* Ca5MgTe6 in C2/m, at 300 K: r2SCAN+rVV10 a-axis lattice thermal conductivity of a single 100 nm grain 2.8 W/(m·K), lattice thermal conductivity along the b axis within a single 100 nm grain 2.4 W/(m·K), intragranular κ_lat along the c axis (grain size 100 nm) 2.8 W/(m·K)
* monoclinic CaN in C2/m, for T = 600 K: r2SCAN meta-GGA a-axis lattice thermal conductivity of a single 100 nm grain 1.7 W/(m·K), lattice thermal conductivity along the b axis within a single 100 nm grain 3.9 W/(m·K), intragranular κ_lat along the c axis (grain size 100 nm) 2.7 W/(m·K)
* monoclinic Sr2AgBiO6 in P2_1/c, for T = 600 K: r2SCAN meta-GGA a-axis lattice thermal conductivity of a single 100 nm grain 2.2 W/(m·K), lattice thermal conductivity along the b axis within a single 100 nm grain 2.1 W/(m·K), intragranular κ_lat along the c axis (grain size 100 nm) 1.6 W/(m·K)
* monoclinic Bi2MgPdO6 in P2_1/c, for T = 300 K: r2SCAN meta-GGA a-axis lattice thermal conductivity of a single 100 nm grain 2.9 W/(m·K), lattice thermal conductivity along the b axis within a single 100 nm grain 2.1 W/(m·K), intragranular κ_lat along the c axis (grain size 100 nm) 2.4 W/(m·K)
* rhombohedral In4SnSe8 in R3m, for T = 300 K: r2SCAN+rVV10 a-axis lattice thermal conductivity of a single 100 nm grain 0.99 W/(m·K), lattice thermal conductivity along the b axis within a single 100 nm grain 0.99 W/(m·K), intragranular κ_lat along the c axis (grain size 100 nm) 1.1 W/(m·K)
* double perovskite NaLa2RuO6, for T = 600 K: r2SCAN meta-GGA a-axis lattice thermal conductivity of a single 100 nm grain 1.4 W/(m·K), lattice thermal conductivity along the b axis within a single 100 nm grain 1.4 W/(m·K), intragranular κ_lat along the c axis (grain size 100 nm) 1.4 W/(m·K)
* rhombohedral Y3InO6 in R-3, for T = 300 K: r2SCAN meta-GGA a-axis lattice thermal conductivity of a single 100 nm grain 6.6 W/(m·K), lattice thermal conductivity along the b axis within a single 100 nm grain 6.6 W/(m·K), intragranular κ_lat along the c axis (grain size 100 nm) 6.0 W/(m·K)
* tetragonal barium trisulfide (BaS3) in P-42_1m, for T = 300 K: r2SCAN+rVV10 a-axis lattice thermal conductivity of a single 100 nm grain 1.4 W/(m·K), lattice thermal conductivity along the b axis within a single 100 nm grain 1.4 W/(m·K), intragranular κ_lat along the c axis (grain size 100 nm) 1.4 W/(m·K)
* SrIn2Se2S2 in Cccm, at 600 K: r2SCAN+rVV10 a-axis lattice thermal conductivity of a single 100 nm grain 1.3 W/(m·K), lattice thermal conductivity along the b axis within a single 100 nm grain 0.71 W/(m·K), intragranular κ_lat along the c axis (grain size 100 nm) 0.69 W/(m·K)
* monoclinic KNaV2O6 in C2/c, for T = 300 K: r2SCAN meta-GGA a-axis lattice thermal conductivity of a single 100 nm grain 1.5 W/(m·K), lattice thermal conductivity along the b axis within a single 100 nm grain 1.1 W/(m·K), intragranular κ_lat along the c axis (grain size 100 nm) 2.5 W/(m·K)
* orthorhombic lithium zinc silicate (Li2ZnSiO4) in Pmn2_1, for T = 300 K: r2SCAN meta-GGA a-axis lattice thermal conductivity of a single 100 nm grain 10 W/(m·K), lattice thermal conductivity along the b axis within a single 100 nm grain 4.8 W/(m·K), intragranular κ_lat along the c axis (grain size 100 nm) 7.8 W/(m·K)
* rhombohedral YRhF6 in R-3, for T = 600 K: r2SCAN meta-GGA a-axis lattice thermal conductivity of a single 100 nm grain 1.2 W/(m·K), lattice thermal conductivity along the b axis within a single 100 nm grain 1.2 W/(m·K), intragranular κ_lat along the c axis (grain size 100 nm) 1.8 W/(m·K)
* RhSnS in P21/c, at 600 K: r2SCAN meta-GGA a-axis lattice thermal conductivity of a single 100 nm grain 3.9 W/(m·K), lattice thermal conductivity along the b axis within a single 100 nm grain 4.0 W/(m·K), intragranular κ_lat along the c axis (grain size 100 nm) 3.9 W/(m·K)
* PdSe6Br2 in P-1, at 300 K: r2SCAN+rVV10 a-axis lattice thermal conductivity of a single 100 nm grain 0.59 W/(m·K), lattice thermal conductivity along the b axis within a single 100 nm grain 1.0 W/(m·K), intragranular κ_lat along the c axis (grain size 100 nm) 1.1 W/(m·K)
* trigonal YSiTe3 in P-31m, for T = 600 K: r2SCAN+rVV10 a-axis lattice thermal conductivity of a single 100 nm grain 1.6 W/(m·K), lattice thermal conductivity along the b axis within a single 100 nm grain 1.6 W/(m·K), intragranular κ_lat along the c axis (grain size 100 nm) 0.39 W/(m·K)
* rhombohedral FeScF6 in R-3, for T = 300 K: r2SCAN+U a-axis lattice thermal conductivity of a single 100 nm grain 3.7 W/(m·K), lattice thermal conductivity along the b axis within a single 100 nm grain 3.7 W/(m·K), intragranular κ_lat along the c axis (grain size 100 nm) 4.8 W/(m·K)
* Ba3SeS2 in Immm, at 600 K: r2SCAN+rVV10 a-axis lattice thermal conductivity of a single 100 nm grain 1.8 W/(m·K), lattice thermal conductivity along the b axis within a single 100 nm grain 1.8 W/(m·K), intragranular κ_lat along the c axis (grain size 100 nm) 1.6 W/(m·K)
* GeVO4 in I41md, at 300 K: r2SCAN+U a-axis lattice thermal conductivity of a single 100 nm grain 9.9 W/(m·K), lattice thermal conductivity along the b axis within a single 100 nm grain 9.9 W/(m·K), intragranular κ_lat along the c axis (grain size 100 nm) 14 W/(m·K)
* BiSc3S6 in P21/m, at 600 K: r2SCAN meta-GGA a-axis lattice thermal conductivity of a single 100 nm grain 0.65 W/(m·K), lattice thermal conductivity along the b axis within a single 100 nm grain 1.3 W/(m·K), intragranular κ_lat along the c axis (grain size 100 nm) 0.91 W/(m·K)
* orthorhombic Sr4N2Se in Cmcm, for T = 300 K: r2SCAN meta-GGA a-axis lattice thermal conductivity of a single 100 nm grain 1.7 W/(m·K), lattice thermal conductivity along the b axis within a single 100 nm grain 0.80 W/(m·K), intragranular κ_lat along the c axis (grain size 100 nm) 1.1 W/(m·K)
* hexagonal Sc2O2Se in P6_3/mmc, for T = 300 K: r2SCAN meta-GGA a-axis lattice thermal conductivity of a single 100 nm grain 9.4 W/(m·K), lattice thermal conductivity along the b axis within a single 100 nm grain 9.4 W/(m·K), intragranular κ_lat along the c axis (grain size 100 nm) 8.6 W/(m·K)
* warwickite-type MgScO(BO3), for T = 600 K: r2SCAN meta-GGA a-axis lattice thermal conductivity of a single 100 nm grain 2.7 W/(m·K), lattice thermal conductivity along the b axis within a single 100 nm grain 3.8 W/(m·K), intragranular κ_lat along the c axis (grain size 100 nm) 2.8 W/(m·K)
* triclinic V2Si2O7 in P-1, for T = 600 K: r2SCAN+U a-axis lattice thermal conductivity of a single 100 nm grain 3.3 W/(m·K), lattice thermal conductivity along the b axis within a single 100 nm grain 3.3 W/(m·K), intragranular κ_lat along the c axis (grain size 100 nm) 3.1 W/(m·K)
* ScSeS in C2/m, at 600 K: r2SCAN meta-GGA a-axis lattice thermal conductivity of a single 100 nm grain 0.82 W/(m·K), lattice thermal conductivity along the b axis within a single 100 nm grain 3.2 W/(m·K), intragranular κ_lat along the c axis (grain size 100 nm) 3.8 W/(m·K)
* trigonal BaRhSbO6 in P312, for T = 600 K: r2SCAN meta-GGA a-axis lattice thermal conductivity of a single 100 nm grain 2.6 W/(m·K), lattice thermal conductivity along the b axis within a single 100 nm grain 2.6 W/(m·K), intragranular κ_lat along the c axis (grain size 100 nm) 1.2 W/(m·K)
* monoclinic Gd2GeO5 in C2/c, for T = 300 K: r2SCAN meta-GGA a-axis lattice thermal conductivity of a single 100 nm grain 1.9 W/(m·K), lattice thermal conductivity along the b axis within a single 100 nm grain 2.0 W/(m·K), intragranular κ_lat along the c axis (grain size 100 nm) 2.0 W/(m·K)
* monoclinic BaN in C2/m, for T = 300 K: r2SCAN+rVV10 a-axis lattice thermal conductivity of a single 100 nm grain 1.3 W/(m·K), lattice thermal conductivity along the b axis within a single 100 nm grain 2.5 W/(m·K), intragranular κ_lat along the c axis (grain size 100 nm) 1.7 W/(m·K)
* tetragonal barium magnesium disilicate, for T = 300 K: r2SCAN meta-GGA a-axis lattice thermal conductivity of a single 100 nm grain 2.7 W/(m·K), lattice thermal conductivity along the b axis within a single 100 nm grain 2.7 W/(m·K), intragranular κ_lat along the c axis (grain size 100 nm) 1.8 W/(m·K)
* monoclinic YVF7 in P2_1/c, for T = 300 K: r2SCAN+U a-axis lattice thermal conductivity of a single 100 nm grain 1.8 W/(m·K), lattice thermal conductivity along the b axis within a single 100 nm grain 2.1 W/(m·K), intragranular κ_lat along the c axis (grain size 100 nm) 2.0 W/(m·K)
* phenacite-type lithium tungstate, for T = 300 K: r2SCAN meta-GGA a-axis lattice thermal conductivity of a single 100 nm grain 2.0 W/(m·K), lattice thermal conductivity along the b axis within a single 100 nm grain 2.0 W/(m·K), intragranular κ_lat along the c axis (grain size 100 nm) 2.8 W/(m·K)
* InO(OH) in Pmn21, at 300 K: r2SCAN meta-GGA a-axis lattice thermal conductivity of a single 100 nm grain 13 W/(m·K), lattice thermal conductivity along the b axis within a single 100 nm grain 7.0 W/(m·K), intragranular κ_lat along the c axis (grain size 100 nm) 8.9 W/(m·K)
* NaInGe2O6 in C2/c, at 300 K: r2SCAN meta-GGA a-axis lattice thermal conductivity of a single 100 nm grain 2.1 W/(m·K), lattice thermal conductivity along the b axis within a single 100 nm grain 2.1 W/(m·K), intragranular κ_lat along the c axis (grain size 100 nm) 3.8 W/(m·K)